DFT results

When the 17 O atoms (those within 4 Å of the defect) at an O vacancy holding two H (charge 0; as two H on metals; the missing O was bonded to 2 In and 2 Ga; nearest metals Ga at 1.8 Å, In at 2.1 Å, Ga at 2.4 Å, In at 2.5 Å and In at 3.6 Å) in amorphous InGaZnO4 (cooled at 270 K/ps) is calculated with r²SCAN (remark: not checked against measurements; a learned potential made the glass), the average initial-state O 1s BE shift vs. the same atoms in the defect-free cell is 0.06 eV. When the gas-phase reaction Zr(allyl)(NMe2)3 → Zr(NMe2)3 + allyl is calculated with CCSD(T)//PBE0-D3(BJ) (remark: not checked against measurements; the program warned about an electronic state), the BDE at 298 K is 272.8 kJ mol⁻¹. We ran harmonic transition-state theory on optB88-vdW//rev-vdW-DF2 on the reaction AlH(hfac)* → Al(hfac)* + H* on Ru(0001) (hfac: hexafluoroacetylacetonate) (remark: the same calculation in rev-vdW-DF2 missed its lab check on barriers) and found that its log10(kf/s⁻¹) at 200 °C is 12.5, its log10(kf/s⁻¹) at 300 °C is 12.6, its log10(kf/s⁻¹) at 400 °C is 12.7 and its lg(k_rev/s⁻¹) at 300 °C, site-normalised, unit coverages is 10.8. When Al(C2H5)2Cp adsorbed on Al-terminated θ-CuAl2(001) is calculated with rev-vdW-DF2, the closest Al(ads)–Cu(surf) contact is 2.69 angstrom, the shortest bond from adsorbate Al to surface Al is 2.70 angstrom, the closest C(ads)–Al(surf) contact is 2.06 angstrom, the maximum Al-C bond length within the adsorbate is 2.10 angstrom and the length of the longest C-C bond within the adsorbed species is 1.56 angstrom. When the reaction [C2H5O]* + HfCp2Me2 → Me* + [C2H5O]Hf(C5H5)2Me (HfCp2Me2 = bis(cyclopentadienyl)dimethylhafnium) at a full inhibitor layer of ethanol (bound by EtOH → C2H5O* + ½ H2; 6.7 per nm²), less one molecule per cell, on bare W(110) (1.48 nm² cell, gas at 10 Pa) is calculated with transition-state theory on r²SCAN+rVV10 (remark: not checked against measurements; the reference layer relaxed to a lower form; the separated products may be too high; with estimated vibrations), the Arrhenius desorption energy E_des of the gaseous product, T = 250 °C is 1.11 eV, the log10 of the pre-exponential factor for product desorption in s⁻¹ at 250 °C is 21.3 and the log10 k_des (k_des in s⁻¹) for the gaseous product at 250 °C is 10.6. When the complex formed by silicon-site boron and nitrogen-site carbon (BSi–CN) in beta-Si₃N₄ (charge +1, spin 1/2, on the N site with 3 Si at a mean 1.73 Å, about C1 symmetry, nucleus: Si with 4 N at 1.71 to 1.91 Å, 2.81 Å from the atom with the most spin) is calculated with PBEsol on HSE06 geometries, the spin-up minus spin-down electron count in the atom's Voronoi cell is 0.023 electrons. When wz-GaN with Si and compensating vacancies on 18.8% and 6.25% of the cation lattice sites, respectively (unstressed single-domain crystal, disorder represented by a single Ga₃₆Si₉N₄₈ quasirandom cell) is calculated with r²SCAN+rVV10 (remark: this method missed its lab check), the piezoelectric tensor component d33 is 2.9 pm/V, the piezoelectric tensor component d31 is -1.5 pm/V, the piezoelectric tensor component d15 is -3.2 pm/V and the substrate-clamped piezoelectric response d33,f along c is 2.20 pm/V. When gaseous VCl4 is calculated with ωB97M-V//ωB97X-D3(BJ), the ground-state spin multiplicity (2S+1) is 2. We ran transition-state theory on optB88-vdW//r²SCAN+rVV10 on the reaction SiMe3(OMe) → SiMe3* + OMe* (SiMe3(OMe) = methoxytrimethylsilane) on clean Mo(110) (in-plane cell area 1.12 nm², pressure of the gas 10 Pa) (remark: r2SCAN+rVV10 missed its lab check on sticking probabilities) and found that its log10 k_fwd (k_fwd in s⁻¹, adsorbed reactant) at 250 °C is 5.9. When an O atom (bonded to 2 Ga and 2 Zn; 2.78 Å from the defect) at an O vacancy holding two H (charge +2; as one H on metal and a hydroxyl; the missing O was bonded to 2 Ga and 1 Zn; nearest metals Ga at 1.8 Å, Ga at 1.9 Å, Zn at 2.3 Å, Zn at 2.7 Å and Zn at 3.6 Å) in amorphous Ga-Zn oxide (Ga:Zn = 1:2) is calculated with r²SCAN (remark: not checked against measurements; a learned potential made the glass; without the cell's charged background, about 0.2 eV higher per unit of positive charge; with the core hole its sign may differ), the O 1s XPS binding energy shift (initial-state approximation) referenced to the mean of all O sites in the defect-free film is 0.29 eV and the defect-induced initial-state shift in the O 1s binding energy of the same atom is 0.28 eV. We ran LAK + Boltzmann transport with a constant mean free path on SrNi₂P₄ in Fddd, #70 (r2SCAN-relaxed structure, a < b < c) (remark: not checked against measurements) and found that its orbital MR (B ⊥ I, Bλ = 100 T nm, three-axis average) is 2.0 %, its orbital MR (B ⊥ I, Bλ = 1000 T nm, three-axis average) is 57 %, its orbital magnetoresistance with field parallel to current (average of three axes, B times mean free path = 100 T nm) is 0.70 % and its orbital magnetoresistance with field parallel to current (average of three axes, B times mean free path = 1000 T nm) is 17 %. When the band of the O-H stretch of hydrogen-bonded OH bonded to Si (the higher in wavenumber of 2 such; one mode per cell) at the reacting site after the step O-H* + O-Hf(C5H5)(NMe2)2* → (O)2Hf(C5H5)(NMe2)* + HNMe2 (earlier: HfCp(NMe2)3 binds at O-H and loses NMe2 as HNMe2) on amorphous SiO₂ surface with 4.1 OH groups per nm² (lateral cell size 1.5 nm²) is calculated with r²SCAN+rVV10 (remark: one small patch, and a learned potential made the glass; the product may have lower forms), the mean length of the bonds involved in the stretch is 0.983 angstrom, the bond-parallel Cartesian force constant k∥ between the two bonded atoms is 38.7 eV/Å² and the d(H···O) is 1.66 angstrom. We ran RPBE on MnP-type PdSi in Pnma, #62 (remark: not checked against measurements) and found that its λep is 0.376, its λtr along the a axis is 0.418, its electron–phonon transport coupling parameter λtr for current along b is 0.465, its λtr along the c axis is 0.368 and its ω_log is 15.3 meV. When hydrogen at an interstitial site (Hᵢ) in ZB InP (charge +1, C3v symmetry, local vibrational mode: the 3rd highest of 4 found about its light atoms, 2-fold degenerate, in a phonon gap) is calculated with r²SCAN (remark: its lab check passed, but had no case like this; further local modes may be missing; less sure, as it changed much in a smaller cell), the harmonic vibrational frequency is 282 1/cm. We ran transition-state theory on PBE0-D3(BJ) on the gas-phase reaction SiMe3(NHMe) → SiHMe3 + HN=CH2 (remark: not checked against measurements) and found that its log10(k∞/s⁻¹) at 200 °C is -24.3, its log10(k∞/s⁻¹) at 300 °C is -17.9 and its log10(k∞/s⁻¹) at 400 °C is -13.4. When the reaction Si-CH3 + H2O → Si-OH + CH4 of one molecule with one Si-CH3 bond in OSG network (SiCOH) of composition Si₃₀C₁₀O₅₅H₃₀ with a third as many CH3 groups as silicon atoms (at one 1.83 Å bond picked as typical, with the attacked Si bonded to O at 1.61, O at 1.63, O at 1.65 and C at 1.83 Å, and the leaving C to 3 H and 1 Si at angles of 110°, 111° and 112° to the bond) is calculated with r²SCAN+rVV10 (remark: this method missed its lab check on reaction energies; the glass is a bond-switching model), the reaction energy ΔE (from the isolated molecule and bare glass, byproduct released as gas, negative if favorable) is -1.11 eV. We ran a collision-limit estimate on PBE0-D3(BJ) with Lindemann falloff on the gas-phase reaction TiI4 → TiI3 + I (remark: not checked against measurements) and found that its log10 of the upper limit to the rate constant in s⁻¹ at 300 °C in 100 Pa of N₂ is -5.7. When argon at an interstitial site (Arᵢ) in HfZrO₄ in Pc, #7 (ordered phase of the alloy, lowest-energy point on the hopping path) is calculated with GGA-PBEsol (remark: depends on the cell's size; a rival form or path lies close; not checked against measurements), the lowest eigenvalue of the elastic dipole tensor in charge state 0 (positive for lattice expansion) is 16.2 eV, the intermediate eigenvalue of the elastic dipole tensor in charge state 0 (positive for lattice expansion) is 22.6 eV and the highest principal component of the elastic dipole tensor, P_max (charge state 0, positive for expansion of the host) is 32.0 eV. When F on C's site in 4H-SiC in P63mc (on the quasi-cubic site of C, net spin 1 μB at charge 0 and 0 μB at charge -1, in a metastable form at charge -1) is calculated with HSE, the configuration-coordinate difference ΔQ between the q = 0 and q = -1 equilibrium geometries is 1.27 amu^½ Å and the largest atom displacement on changing charge state, 0/-1 is 0.19 angstrom. When magnesium at an interstitial site (Mgᵢ) in C in Fd3̄m, #227 (+2 charge state, 1 × 10²⁰ defects per cm³, at 300 K within the relaxation time approximation, excluding scattering by free carriers) is calculated with r²SCAN + T-matrix and Boltzmann transport (remark: this method missed its lab check on dopants that give free carriers), the phonon frequency at 50% thermal conductivity accumulation is 4.3 THz and the MFP below which phonons contribute 50% of the lattice thermal conductivity is 2500 nm. When the fcc Cu(111)/hcp Ru(0001) junction with 6.8 × 10¹⁴ O atoms/cm² at the interface (from bottom to top, interface supercell of 13:12 surface cells, strain no more than 1.4%, close-packed rows 16° off those of the crystal before) is calculated with GGA-PBEsol (remark: the same calculation in r2SCAN missed its lab check; an idealized interface; the parted faces rebuild; a lower structure may exist), the work of separation along the weakest cleavage plane is 1.78 J m⁻². We ran HSE on the complex formed by carbon at an interstitial site and oxygen at an interstitial site (Cᵢ–Oᵢ) in diamond cubic Si (charge +1, spin 1/2, about Cs symmetry, nucleus: Si with 4 Si at 2.32 to 2.36 Å, 3.42 Å from the atom with the most spin, mean of 2 alike) (remark: sensitive to the k-mesh; rough, as it's sensitive to the k-mesh; the isotropic part lacks core polarization) and found that its isotropic part of the ²⁹Si hyperfine tensor is -26.2 MHz and its axial component b of the ²⁹Si hyperfine tensor (A∥ = a + 2b) is -5.37 MHz. We ran optB88-vdW//rev-vdW-DF2 on the HF* → F* + H* step on silicon-terminated C54-TiSi₂(111) (remark: the same calculation in rev-vdW-DF2 missed its lab check) and found that its Ea from the adsorbed reactant is 0.28 eV and its transition-state energy referenced to the vapor-phase reactant is 0.06 eV. We ran r²SCAN-D4//PBE0-D3(BJ) on the gas-phase reaction Fe(CO)4(CNMe) → Fe(CO)4 + CNMe (CNMe: methyl isocyanide) (remark: this method missed its lab check; a ground state's spin is unsure) and found that its BDE at 298 K is 198.4 kJ mol⁻¹.